A sheet of MoW3S4Se4 was studied in GGA-PBE (remark: doubtful: it includes the strain energy of another functional's geometry), where its energy of mixing from WSSe and MoSSe as such sheets equals -1.688 meV/atom.